DFT results

With r2SCAN, we obtain for a neutral Vac_N center in HfLa₂N₃ in #164 an E_vac (most electronegative element) of 3.55 eV and a ΔM_tot per vacancy of 0.00 μ_B.

With r2SCAN, we obtain for a neutral Pt vacancy in NbPtAl in F-43m an E_vac (most electronegative element) of 5.12 eV and a ΔM_tot per vacancy of 0.00 μ_B.

With r²SCAN+rVV10, we obtain for a neutral Vac_F center in Mg₂K₃F₇ in #139 an E_vac (most electronegative element) of 6.96 eV and a ΔM_tot per vacancy of 1 μ_B.

Calculations on a neutral Vac_N center in ordered Hf₀.₅Ti₀.₅N in #166 with r2SCAN yield an E_vac (most electronegative element) of 3.35 eV and a ΔM_tot per vacancy of 0.00 μ_B.

Calculations on a neutral Vac_O center in Sc₂Ni₂O₇ in #227 with r²SCAN+U yield an E_vac (most electronegative element) of 1.01 eV and a ΔM_tot per vacancy of 0.00 μ_B.

Calculations on a neutral N vacancy in Al5Mo7N14 in Cmcm with r2SCAN yield an E_vac (most electronegative element) of 2.57 eV and a ΔM_tot per vacancy of 0.00 μ_B.

Calculations on a neutral Vac_N center in Zr₂Y₂Ba₃Si₁₆N₂₈ in #156 with r2SCAN yield an E_vac (most electronegative element) of 4.11 eV and a ΔM_tot per vacancy of 1 μ_B.

Calculations on a neutral Vac_C center in WZr₄C₅ in #12 with r2SCAN yield an E_vac (most electronegative element) of 0.35 eV and a ΔM_tot per vacancy of 0.00 μ_B.